{"compound": "BaPbSn2O6", "space_group": "Amm2", "system": "biaxially strained by +1% in the (001) plane, cell otherwise fixed", "method": "r2SCAN", "energy relative to the unstrained cell [meV/atom]": 2.641, "mean in-plane stress, positive in tension [GPa]": 3.320}